Computed values

monoclinic Cu5Pd6V [C2/m], platinum substituting for copper (Pt_Cu) (site 3 of 3), substituted fraction x = 1/15 by r²SCAN => density of states within about 0.4 eV of the Fermi level 0.607 states/eV per atom
tetragonal Ni2CoRuSi8 [I4/mmm] by HISS => density of states within about 0.4 eV of the Fermi level 0.195 states/eV per atom
tetragonal Al2MgS4 [I-42m] by AM05 => hole mass (harmonic mean over directions) 1.117 m_e
tetragonal Al5Pd4Co [P4/mmm], (101) surface, slab thickness = 5.8 Å by HSE06 => calculated band gap 0.00 eV
cubic CoNbSi [F-43m] by HSE06 => longitudinal speed of sound in a polycrystal 7.421 km/s, transverse speed of sound in a polycrystal 4.233 km/s, elastic Debye temperature 576.7 K
trigonal NbZrHf2S8 [P-3m1], selenium substituting for sulfur (Se_S) (site 1 of 4), substituted fraction x = 1/24 by r²SCAN+D3(BJ) => density of states within about 0.4 eV of the Fermi level 0.218 states/eV per atom
monoclinic ZrPbO3 [P21/c], (110) surface, slab thickness = 8.7 Å by LDA => ionization energy 5.29 eV
MgPt2Si2 [C2/m] by HSE06 => calculated band gap 0.00 eV
Ag7Cu [Cmmm] by r²SCAN => lattice constant a 7.843 Å, lattice constant b 11.68 Å, lattice constant c 2.899 Å
orthorhombic Sc4SbTe3 [Cmmm], bismuth substituting for antimony (Bi_Sb), substituted fraction x = 1/4 by optB88-vdW => density of states within about 0.4 eV of the Fermi level 0.746 states/eV per atom
tetragonal In2CoSc3 [P4/mmm] by PBEsol+DMFT => largest lasting moment of a d shell in the paramagnet 0.605 μB, largest instantaneous moment of a d shell 1.511 μB, mass enhancement of the quasiparticles 1.405
trigonal Sn3Cu2Au [P-3m1] by PBEsol => bulk modulus 91 GPa
hexagonal TeO3 [P6322], neutral missing tellurium atom (V_Te), periodic cell with 48 atoms by PBEsol+SOC => net spin moment of the cell 5.999 μB, largest spin moment on one atom 0.701 μB, largest orbital moment on one atom, in size 0.006 μB
blossite (V2Cu2O7), (010) surface, slab thickness = 10.2 Å by PBEsol (remark: not the ground state) => magnetic moment 0.17 μB per atom
monoclinic Ga6PSb4As [C2] by LDA (remark: doubtful: it includes the strain energy of another functional's geometry) => formation energy -0.20 eV per atom
trigonal Mg2SeI2 [P-3m1], isolated sheet, 2-layer by r²SCAN => calculated smallest direct gap 3.737 eV